First-principles data

HfWO4 (space group Pc), at 7.5 GPa by r2SCAN -> DOS near E_F (about ±0.4 eV) 0.299 states/eV per atom
FeNi4S8 (space group R-3m) by PET-OMat-S (machine-learned potential) -> volume per atom 16.3 Å³/atom
TlAlO2 (space group Fd-3m), on the lattice of KAlO2 by PBE -> calculated E_g (direct) 2.434 eV
ScNb3Al12 (space group P4mm) by MACE-MPA-0 (machine-learned potential) (remark: without LO-TO splitting) -> highest phonon wavenumber at q = 0 (without LO–TO splitting) 364 1/cm
chalcopyrite copper indium selenide, -3% uniaxial strain along [001], other dimensions held by PBEsol -> calculated bandgap energy 0.00 eV; vs experimental value: unstrained CuInSe2 (chalcopyrite, I-42d): band gap = 0.98 eV
AgAl (space group P-6m2), +2.4% uniaxial strain along [0001], other dimensions held by SCAN -> DOS near E_F (about ±0.2 eV) 0.257 states/eV per atom, mean carrier speed at the Fermi energy 10.08 10⁵ m/s
LuYIn4Ga2 (space group Pmm2), +3% biaxial strain in the (001) plane by PBEsol -> unit cell dimension a 4.501 Å, lattice parameter b 4.583 Å, c-axis length 8.702 Å, volumetric mass density 7.978 g/cm^3, average distance from each atom to its closest neighbor 3.103 Å, shortest center-to-vertex distance in the Y coordination polyhedron 3.083 Å
BiYO2Te (space group I4mm) by SevenNet-l3i5 (machine-learned potential) -> volume per atom 20.5 Å³/atom